Compound  Symmetry  Case  Functional  Remark  Result
NbZrSrKO$_{6}$  P4/nmm  (001) plane strained biaxially by +2.25%  r2SCAN meta-GGA  doubtful  harmonic mean of the directional hole effective masses 1.664 m_e
GaTlPAs  P3m1  -1% [0001] uniaxial strain  DFT (PBEsol)  -  cell volume per atom 24.7 Å³ per atom
K$_{2}$TaNbO$_{6}$ (potassium tantalum niobium oxide)  Fm$\bar{3}$m  -  DFT-LDA  doubtful: it includes the strain energy of another functional's geometry  relative total energy (Amm2 phase taken as zero) -4.54 meV/atom
Co2P  Fm-3m  -  DFT (PBE)  -  lowest optical phonon frequency at Γ (imaginary shown as negative) 298.0 cm⁻¹
Cu$_{2}$InAlO$_{4}$ (copper indium aluminum oxide)  P$\bar{3}$m1  -  DFT (PBEsol)  -  cell volume per atom 11.8 Å³ per atom
ordered SnS$_{0.2}$Te$_{0.8}$  I4/mmm  +0.75% [001] uniaxial strain  DFT (PBE)  -  lattice parameter a 4.464 Å; lattice constant c 31.73 Å; theoretical density 5.967 g/cm^3; mean nearest-neighbour (NN) spacing 3.075 Å; shortest Te–neighbor distance in the first coordination shell 3.155 Å; maximum distance from Te to its first-shell neighbors 3.394 Å
ordered MoS$_{0.5}$Se$_{1.5}$  P$\bar{6}$m2  (0001) plane strained biaxially by -0.5%  HSE06@PBE  -  calculated band-gap energy 0.85 eV
Mn$_{3}$Co$_{4}$Ni intermetallic  Amm2  -  SevenNet-l3i5 (machine-learned potential)  without LO-TO splitting  highest-frequency Γ mode without LO–TO splitting 346 cm⁻¹
CsKTe  F-43m  -  DFT (PBEsol)  without LO-TO splitting  highest-frequency Γ mode without LO–TO splitting 85 cm⁻¹
B2 ZnTi  Pm$\bar{3}$m  -  SevenNet-0 (machine-learned potential)  without LO-TO splitting  highest-frequency Γ mode without LO–TO splitting 215 cm⁻¹
MgZr$_{2}$O$_{5}$ (magnesium zirconium oxide)  Cmcm  +1.5% (001) biaxial strain, out-of-plane dimension fixed  DFT (PBEsol)  -  mean nearest-neighbour (NN) spacing 2.044 Å; shortest Mg–neighbor distance in the first coordination shell 2.032 Å; maximum distance from Mg to its first-shell neighbors 2.272 Å
ZrPtS$_{4}$ (zirconium platinum sulfide)  P2/c  -  PET-OMAD-S+D3(BJ) (machine-learned potential)  -  cell volume per atom 18.7 Å³ per atom